{"formula": "bare (0001) face of ruthenium", "case": "reaction [C4H9S]* + AlCl3 → Cl* + [C4H9S]AlCl2 at a full inhibitor layer of butanethiol (bound by BuSH → C4H9S* + ½ H2; 5.7 per nm²), cell footprint 1.57 nm², gas pressure set to 10 Pa", "xc": "transition-state theory on optB88-vdW//r2SCAN+rVV10", "remark": "not checked against measurements; from a constrained structure, not a true saddle; the separated products may be too high; the top may be a constrained point on the way into the layer; with estimated vibrations", "base-10 logarithm of the per-site net rate in s⁻¹ at 150 °C, assuming no competing reactions": -19.9, "base-10 logarithm of the per-site net rate in s⁻¹ at 250 °C, assuming no competing reactions": -16.0, "base-10 logarithm of the per-site net rate in s⁻¹ at 350 °C, assuming no competing reactions": -13.3}
{"formula": "PH3 adsorbate on a clean wurtzite ZnO(10-10) slab", "case": "0.75 intact molecules per nm²", "xc": "HSE06-D3//r2SCAN+rVV10", "remark": "not checked against measurements", "adsorption energy (negative if bound) [eV]": -1.05}
{"formula": "amorphous InGaZnO4 of low density (5.53 g/cm³)", "case": "24 Zn atoms, defect-free, quenched sample 5", "xc": "r2SCAN", "remark": "not checked against measurements; a learned potential made the glass", "atom-to-atom spread (1σ) of the initial-state Zn 1s shift [eV]": 0.34, "most negative Zn 1s core-level binding-energy shift from the average (initial-state approximation) [eV]": -0.72, "maximum ΔEB(Zn 1s) (initial-state, relative to the atoms' mean) [eV]": 1.10}
{"formula": "amorphous oxide of Ga and Zn in the atomic ratio 1:2", "case": "Zn atom (bonded to 4 O at 1.91 to 2.10 Å), defect-free, melt-quenched sample 2", "xc": "HSE06 on r2SCAN geometries", "remark": "such values missed their lab check; a learned potential made the glass; the sign means little, as η is near 1", "zinc-67 quadrupolar coupling C_Q [MHz]": -22.9}
{"formula": "AuCu3-type ScIn3", "sg": "Pm-3m", "case": "r2SCAN structure", "xc": "r2SCAN + SOC + Boltzmann transport with a constant mean free path", "remark": "the same calculation in r2SCAN missed its lab check", "weak-field ordinary Hall coefficient at 295 K [×10⁻¹⁰ m³/C]": -1.55}
{"formula": "polar orthorhombic (Pca21) Hf0.5Zr0.5O2 with Al on 12.5% of the cation sites, Ge on 6.25% of the cation sites and compensating vacancies on 3.12% of the O sites", "case": "stress-free, one quasi-random Hf13Zr13Al4Ge2O62 cell", "xc": "PBEsol", "remark": "not checked against measurements; the polar phase is strongly distorted", "direction-averaged optical permittivity": 5.00}
{"formula": "V_O near the a-Al2O3/a-InGa3Zn2O8 interface", "case": "at a depth of 0.7 Å in amorphous Al2O3 from interface 1, 3-fold coordinated by Al", "xc": "HSE06", "remark": "one site in one model; a lower structure may be missing; this method missed its lab check", "effective correlation energy U_eff at charge state +1 [eV]": -1.22}
{"formula": "gaseous W(NH2)2⁺", "case": "quartet, cation of: diamidotungsten", "xc": "ωB97X-D3(BJ)", "zero-point energy [eV]": 1.365, "lowest harmonic frequency [cm-1]": 163, "maximum harmonic vibrational wavenumber [cm-1]": 3611}
{"formula": "gas-phase reaction TaCl4I → TaCl4 + I", "xc": "PBE0-D3(BJ)", "r(Ta-I), leaving ligand, reactant geometry [Å]": 2.639, "total WMBO to the leaving ligand": 1.15, "relaxed force constant of the cleaved bond, before cleavage [N/m]": 153, "net Bader charge on the leaving group in the reactant [e]": -0.36, "non-ZPE-corrected dissociation energy to fragments in their unrelaxed geometries [kJ mol⁻¹]": 326}
{"formula": "acetic acid adsorbed on Si(100)-(2×1), with one Cl on each dimer atom", "case": "0.85 intact molecules per nm²", "xc": "r2SCAN+rVV10", "smallest interatomic distance between non-bonded adsorbate O and surface Si atoms [Å]": 3.04, "largest change in d(C–O) from the free to the adsorbed molecule [Å]": -0.019, "largest change in d(O–H) from the free to the adsorbed molecule [Å]": 0.003, "largest-magnitude change in C-C bond length on adsorption (signed) [Å]": -0.003}
{"formula": "single Au atom adsorbed on clean orthorhombic NiSi(010) (Pnma axes, b shortest)", "xc": "rev-vdW-DF2", "remark": "the same calculation in r2SCAN+rVV10 missed its lab check on metal adatoms; the thin slab distorts; the surface is metastable, as it has a lower form", "adsorption energy referenced to the isolated gas-phase atom (negative if bound) [eV]": -3.723}
{"formula": "aqueous equilibrium [La(H2O)9]³⁺ + Cl⁻ ⇌ [LaCl(H2O)7]²⁺ + 2 H2O", "xc": "PBE0-D3(BJ)/SMD//B3LYP-D4 with no outer waters", "remark": "the same calculation in ωB97M-V/SMD missed its lab check; the method's mean absolute error on like measurements is 8.8 log units", "common logarithm of the equilibrium binding constant at 25 °C": 5.1}